DFT results

| formula | space group | method | result | measured |
|---|---|---|---|---|
| BeSnAsP | Cc | r²SCAN | lattice thermal conductivity along the a axis at 300 K from the Boltzmann transport equation with r2SCAN 27.52 W m⁻¹ K⁻¹; κ<sub>ph</sub>(300 K) parallel to b from the Peierls–Boltzmann equation at the r²SCAN level 28.23 W m⁻¹ K⁻¹; r2SCAN BTE lattice thermal conductivity along c at 300 K 26.99 W m⁻¹ K⁻¹; r2SCAN BTE mean free path Λ<sub>50</sub> at 50% thermal conductivity accumulation at 300 K 453.4 nm; average lattice thermal conductivity κ<sub>L</sub> at 300 K without isotope scattering (Boltzmann transport equation, r2SCAN) 29.93 W m⁻¹ K⁻¹; relative weight of four-phonon processes in the scattering of heat-conducting phonons at 300 K (r2SCAN Boltzmann transport) 5.7 % | - |
| half-Heusler TiNiSn | F-43m | r²SCAN+rVV10 | lattice thermal conductivity along the a axis at 300 K from the Boltzmann transport equation with r2SCAN 18.59 W m⁻¹ K⁻¹; κ<sub>ph</sub>(300 K) parallel to b from the Peierls–Boltzmann equation at the r²SCAN level 18.59 W m⁻¹ K⁻¹; r2SCAN BTE lattice thermal conductivity along c at 300 K 18.59 W m⁻¹ K⁻¹; r2SCAN BTE mean free path Λ<sub>50</sub> at 50% thermal conductivity accumulation at 300 K 106.6 nm; average lattice thermal conductivity κ<sub>L</sub> at 300 K without isotope scattering (Boltzmann transport equation, r2SCAN) 19.68 W m⁻¹ K⁻¹; four-phonon contribution to the total scattering rate of heat-carrying phonons at 300 K (dispersion-corrected r2SCAN) 3.2 % | thermal conductivity 8 W/(m K) (half-Heusler, polycrystal, 298 K, approximate, total, arc melted and annealed, steady state), thermal conductivity 9 W/(m K) (half-Heusler, polycrystal, 298 K, approximate, total) |
| CaGe<sub>2</sub>MgO<sub>6</sub> | C2/c | r²SCAN | lattice thermal conductivity along the a axis at 300 K from the Boltzmann transport equation with r2SCAN 5.34 W m⁻¹ K⁻¹; κ<sub>ph</sub>(300 K) parallel to b from the Peierls–Boltzmann equation at the r²SCAN level 4.43 W m⁻¹ K⁻¹; r2SCAN BTE lattice thermal conductivity along c at 300 K 7.20 W m⁻¹ K⁻¹; r2SCAN BTE mean free path Λ<sub>50</sub> at 50% thermal conductivity accumulation at 300 K 26.9 nm; average lattice thermal conductivity κ<sub>L</sub> at 300 K without isotope scattering (Boltzmann transport equation, r2SCAN) 5.80 W m⁻¹ K⁻¹; relative weight of four-phonon processes in the scattering of heat-conducting phonons at 300 K (r2SCAN Boltzmann transport) 6.2 % | - |
| Al<sub>3</sub>GaN<sub>4</sub> | Pm | r²SCAN | lattice thermal conductivity along the a axis at 300 K from the Boltzmann transport equation with r2SCAN 123.23 W m⁻¹ K⁻¹; κ<sub>ph</sub>(300 K) parallel to b from the Peierls–Boltzmann equation at the r²SCAN level 174.71 W m⁻¹ K⁻¹; r2SCAN BTE lattice thermal conductivity along c at 300 K 130.76 W m⁻¹ K⁻¹; r2SCAN BTE mean free path Λ<sub>50</sub> at 50% thermal conductivity accumulation at 300 K 519.3 nm; average lattice thermal conductivity κ<sub>L</sub> at 300 K without isotope scattering (Boltzmann transport equation, r2SCAN) 148.48 W m⁻¹ K⁻¹; relative weight of four-phonon processes in the scattering of heat-conducting phonons at 300 K (r2SCAN Boltzmann transport) 2.0 % | - |
| orthorhombic SiSr<sub>2</sub> | - | r²SCAN | lattice thermal conductivity along the a axis at 300 K from the Boltzmann transport equation with r2SCAN 1.40 W m⁻¹ K⁻¹; κ<sub>ph</sub>(300 K) parallel to b from the Peierls–Boltzmann equation at the r²SCAN level 1.66 W m⁻¹ K⁻¹; r2SCAN BTE lattice thermal conductivity along c at 300 K 1.53 W m⁻¹ K⁻¹; r2SCAN BTE mean free path Λ<sub>50</sub> at 50% thermal conductivity accumulation at 300 K 16.2 nm; average lattice thermal conductivity κ<sub>L</sub> at 300 K without isotope scattering (Boltzmann transport equation, r2SCAN) 1.54 W m⁻¹ K⁻¹; relative weight of four-phonon processes in the scattering of heat-conducting phonons at 300 K (r2SCAN Boltzmann transport) 9.0 % | - |
| MgS | F-43m | r²SCAN | lattice thermal conductivity along the a axis at 300 K from the Boltzmann transport equation with r2SCAN 43.27 W m⁻¹ K⁻¹; κ<sub>ph</sub>(300 K) parallel to b from the Peierls–Boltzmann equation at the r²SCAN level 43.27 W m⁻¹ K⁻¹; r2SCAN BTE lattice thermal conductivity along c at 300 K 43.27 W m⁻¹ K⁻¹; r2SCAN BTE mean free path Λ<sub>50</sub> at 50% thermal conductivity accumulation at 300 K 65.4 nm; average lattice thermal conductivity κ<sub>L</sub> at 300 K without isotope scattering (Boltzmann transport equation, r2SCAN) 45.95 W m⁻¹ K⁻¹; relative weight of four-phonon processes in the scattering of heat-conducting phonons at 300 K (r2SCAN Boltzmann transport) 11.9 % | - |
| Cd<sub>2</sub>MgO<sub>4</sub>Zn | Imma | r²SCAN | lattice thermal conductivity along the a axis at 300 K from the Boltzmann transport equation with r2SCAN 5.26 W m⁻¹ K⁻¹; κ<sub>ph</sub>(300 K) parallel to b from the Peierls–Boltzmann equation at the r²SCAN level 5.00 W m⁻¹ K⁻¹; r2SCAN BTE lattice thermal conductivity along c at 300 K 4.76 W m⁻¹ K⁻¹; r2SCAN BTE mean free path Λ<sub>50</sub> at 50% thermal conductivity accumulation at 300 K 41.1 nm; average lattice thermal conductivity κ<sub>L</sub> at 300 K without isotope scattering (Boltzmann transport equation, r2SCAN) 5.04 W m⁻¹ K⁻¹; relative weight of four-phonon processes in the scattering of heat-conducting phonons at 300 K (r2SCAN Boltzmann transport) 11.1 % | - |
| 3R delafossite CuO<sub>2</sub>Y | - | r²SCAN | lattice thermal conductivity along the a axis at 300 K from the Boltzmann transport equation with r2SCAN 18.04 W m⁻¹ K⁻¹; κ<sub>ph</sub>(300 K) parallel to b from the Peierls–Boltzmann equation at the r²SCAN level 18.04 W m⁻¹ K⁻¹; r2SCAN BTE lattice thermal conductivity along c at 300 K 24.83 W m⁻¹ K⁻¹; r2SCAN BTE mean free path Λ<sub>50</sub> at 50% thermal conductivity accumulation at 300 K 136.9 nm; average lattice thermal conductivity κ<sub>L</sub> at 300 K without isotope scattering (Boltzmann transport equation, r2SCAN) 20.65 W m⁻¹ K⁻¹; relative weight of four-phonon processes in the scattering of heat-conducting phonons at 300 K (r2SCAN Boltzmann transport) 15.0 % | - |
| Sc<sub>2</sub>Se<sub>2</sub>Te | Immm | r²SCAN+rVV10 | lattice thermal conductivity along the a axis at 300 K from the Boltzmann transport equation with r2SCAN 7.40 W m⁻¹ K⁻¹; κ<sub>ph</sub>(300 K) parallel to b from the Peierls–Boltzmann equation at the r²SCAN level 7.60 W m⁻¹ K⁻¹; r2SCAN BTE lattice thermal conductivity along c at 300 K 4.40 W m⁻¹ K⁻¹; r2SCAN BTE mean free path Λ<sub>50</sub> at 50% thermal conductivity accumulation at 300 K 27.9 nm; average lattice thermal conductivity κ<sub>L</sub> at 300 K without isotope scattering (Boltzmann transport equation, r2SCAN) 6.57 W m⁻¹ K⁻¹; relative weight of four-phonon processes in the scattering of heat-conducting phonons at 300 K (r2SCAN Boltzmann transport) 14.8 % | - |
| Ca3Al2P4 | C2/c | r²SCAN | lattice thermal conductivity along the a axis at 300 K from the Boltzmann transport equation with r2SCAN 2.79 W m⁻¹ K⁻¹; κ<sub>ph</sub>(300 K) parallel to b from the Peierls–Boltzmann equation at the r²SCAN level 2.77 W m⁻¹ K⁻¹; r2SCAN BTE lattice thermal conductivity along c at 300 K 2.35 W m⁻¹ K⁻¹; r2SCAN BTE mean free path Λ<sub>50</sub> at 50% thermal conductivity accumulation at 300 K 23.9 nm; average lattice thermal conductivity κ<sub>L</sub> at 300 K without isotope scattering (Boltzmann transport equation, r2SCAN) 2.65 W m⁻¹ K⁻¹; relative weight of four-phonon processes in the scattering of heat-conducting phonons at 300 K (r2SCAN Boltzmann transport) 15.0 % | - |
| BaSn3S4 | Pm | r²SCAN+rVV10 | lattice thermal conductivity along the a axis at 300 K from the Boltzmann transport equation with r2SCAN 1.01 W m⁻¹ K⁻¹; κ<sub>ph</sub>(300 K) parallel to b from the Peierls–Boltzmann equation at the r²SCAN level 1.53 W m⁻¹ K⁻¹; r2SCAN BTE lattice thermal conductivity along c at 300 K 0.92 W m⁻¹ K⁻¹; r2SCAN BTE mean free path Λ<sub>50</sub> at 50% thermal conductivity accumulation at 300 K 10.9 nm; average lattice thermal conductivity κ<sub>L</sub> at 300 K without isotope scattering (Boltzmann transport equation, r2SCAN) 1.16 W m⁻¹ K⁻¹; relative weight of four-phonon processes in the scattering of heat-conducting phonons at 300 K (r2SCAN Boltzmann transport) 17.2 % | - |
| Cu<sub>3</sub>NaO<sub>2</sub> | Ibam | r²SCAN | lattice thermal conductivity along the a axis at 300 K from the Boltzmann transport equation with r2SCAN 2.78 W m⁻¹ K⁻¹; κ<sub>ph</sub>(300 K) parallel to b from the Peierls–Boltzmann equation at the r²SCAN level 4.41 W m⁻¹ K⁻¹; r2SCAN BTE lattice thermal conductivity along c at 300 K 5.40 W m⁻¹ K⁻¹; r2SCAN BTE mean free path Λ<sub>50</sub> at 50% thermal conductivity accumulation at 300 K 11.9 nm; average lattice thermal conductivity κ<sub>L</sub> at 300 K without isotope scattering (Boltzmann transport equation, r2SCAN) 4.24 W m⁻¹ K⁻¹; relative weight of four-phonon processes in the scattering of heat-conducting phonons at 300 K (r2SCAN Boltzmann transport) 22.7 % | - |
| GeN<sub>4</sub>SiZn<sub>2</sub> | P2<sub>1</sub> | r²SCAN | lattice thermal conductivity along the a axis at 300 K from the Boltzmann transport equation with r2SCAN 44.00 W m⁻¹ K⁻¹; κ<sub>ph</sub>(300 K) parallel to b from the Peierls–Boltzmann equation at the r²SCAN level 53.29 W m⁻¹ K⁻¹; r2SCAN BTE lattice thermal conductivity along c at 300 K 46.17 W m⁻¹ K⁻¹; r2SCAN BTE mean free path Λ<sub>50</sub> at 50% thermal conductivity accumulation at 300 K 533.8 nm; average lattice thermal conductivity κ<sub>L</sub> at 300 K without isotope scattering (Boltzmann transport equation, r2SCAN) 50.43 W m⁻¹ K⁻¹; relative weight of four-phonon processes in the scattering of heat-conducting phonons at 300 K (r2SCAN Boltzmann transport) 3.3 % | - |